Simulation summary

Crystal, Symmetry, Method, Remark, E_form [eV per atom], measured
In4N6SiZn, Cm, rSCAN, doubtful: it includes the strain energy of another functional's geometry, -0.31, -
niobium titanium nitride NbTiN2, P4/mmm, PBEsol, -, -1.58, -
cubic perovskite barium zirconate, -, PBE, -, -3.29, formation enthalpy = -1779.5 kJ/mol (298 K)
Co-Mg compound CoMg2, P-3m1, PBEsol, -, 0.28, -
Ir-Cu-Ga compound IrCuGa6, P-6m2, PET-OMat-S (machine-learned potential), -, -0.09, -
Li2Ni3O8Te, R-3m, PBE+U, -, -1.55, -
lanthanum tantalate (LaTaO4), P-4m2, RPBE, doubtful: it includes the strain energy of another functional's geometry, -2.65, -
B2 RuSi, -, r2SCAN, -, -0.65, RuSi (phase not stated): formation enthalpy = -67 kJ/mol (298 K)
strontium magnesium tin oxide Sr2MgSn2O7, P-421m, LAK, doubtful: it includes the strain energy of another functional's geometry, -2.44, -
As2Ga2InP, P3m1, PBEsol+D3(BJ), -, -0.23, -
Rb-Hg compound Rb5Hg3, P3m1, RPBE, -, -0.02, -
hafnium zirconium vanadium silicide HfZrV2Si4, Pmm2, PBE, doubtful: it includes the strain energy of another functional's geometry, -0.43, -
HgCr2S4, Fd-3m, revTPSS, doubtful: it includes the strain energy of another functional's geometry, -0.58, -
platinum nickel silicide PtNi3Si4, Pm, MACE-MPA-0 (machine-learned potential), -, -0.54, -
tin silicide SnSi3, P3m1, PBE, -, 0.15, -
Hf-Nb compound HfNb5, P2/m, PET-OMat-S (machine-learned potential), -, 0.03, -